Simulation summary

near-surface diffusion of F away from the bulk in Al/Ru-terminated RuAl(110), F adlayer at 5.3 at./nm² (4 at./cell), only the most weakly held atom starting below the surface, from its energetically preferred site within a depth of 2.15 Å to its preferred surface site; r²SCAN+rVV10 + harmonic transition-state theory on rescaled rev-vdW-DF2 geometries and vibrations (remark: not checked against measurements; the slab may have a lower magnetic state; almost no barrier, so only a formal rate); log₁₀ rate constant (s⁻¹) at 200 °C: 13.0; log₁₀ rate constant (s⁻¹) at 300 °C: 13.1; log₁₀ rate constant (s⁻¹) at 400 °C: 13.1
elementary step HCOOH* → HCOO* + H* on C₂H₅-covered Ru(101̄5) with 5.9 preadsorbed C₂H₅ per nm², supercell area of 1.35 nm²; optB88-vdW//rev-vdW-DF2 (remark: the same calculation in rev-vdW-DF2 missed its lab check on clean surfaces' barriers; the layer rearranges into a lower form than its reference; the layer rearranges into a higher form than its reference, and a lower one may exist; the layer has a lower arrangement that the search missed; the search may have missed a lower arrangement of the layer); E_a of the reverse step, with the products adsorbed apart as the reference: 1.31 eV
gaseous Ni(CH3CH(CH3)O)(tmeda)Cl, tmeda: tetramethylethylenediamine; r²SCAN-D4//ωB97X-D3(BJ); singlet–triplet splitting E(S) − E(T): 23.0 kJ/mol
dissociation of Al(acac)(CH₃)₂* into Al(CH₃)₂* and acac* (acac = acetylacetonate) at Co(0001), acac: acetylacetonate; harmonic transition-state theory on rev-vdW-DF2 (remark: this method missed its lab check on barriers; a lower path, on which other bonds change too, may exist; only an estimate, as no saddle converged; further bonds break past the saddle); base-10 logarithm of the forward reaction rate constant in s⁻¹ at 200 °C: 0.4; base-10 logarithm of the forward reaction rate constant in s⁻¹ at 300 °C: 2.5; base-10 logarithm of the forward reaction rate constant in s⁻¹ at 400 °C: 4.0; log₁₀(k_−1/s⁻¹), reverse step, per site with θ = 1 for each reacting adsorbate, T = 300 °C: 7.4; base-10 logarithm of the reactive sticking coefficient at 300 °C: -6.4
GaAs(110) with Ga–OH and As–H termination, one ligand per top-layer atom, etch step *Ga + *OH + HCl(g) → *Ga-Cl + H2O(g) (HCl turning OH into H2O), 1.35 nm² supercell; r²SCAN+rVV10 (remark: not checked against measurements; the surface is metastable, as it has a lower form); energy of the separated products relative to the separated reactants: -0.80 eV; ΔE_rxn (separated reactants → adsorbed products, before desorption): -1.34 eV; energy to desorb the gaseous product: 0.54 eV
amorphous GaZnO_x (Ga/Zn = 1/5), O atom (bonded to 4 Zn at 1.88 to 2.08 Å) (the lower in coupling of 2 such), no defects, quench #4; LAK on r²SCAN geometries (remark: such values missed their lab check; a learned potential made the glass); ¹⁷O quadrupole coupling constant (C_Q): 2.46 MHz
pristine TiN (100) facet, Si atom (in H6NSi2; bonded to 3 H and N; one of 2 alike) of the adsorbed product of the step SiH3(NSi2H6) → SiH3* + NSi2H6*, surface concentration Γ = 0.86 nm⁻²; RPBE ΔSCF on r²SCAN+rVV10 geometries (remark: not checked against measurements; the program warned about the relaxation's electronic state; the product may have lower forms); ΔBE(Si 2p3/2) vs. Si bonded to 3 H and N in SiH₃(NSi₂H₆)(g) (adsorbate-free surface work function added): -2.83 eV
substitutional nitrogen impurity (N_O) in an amorphous oxide of Ga and Zn in the atomic ratio 5:1, O site with O–Ga bonds of 1.84, 1.88 and 1.90 Å before defect formation, ε_F at the CBM, μ = ½E(N₂) and ½E(O₂); HISS (remark: a learned potential made the glass; not checked against measurements, and a related check on crystals missed; a single hole may be bound too weakly; one site in one model); formation energy in charge state 0: 4.54 eV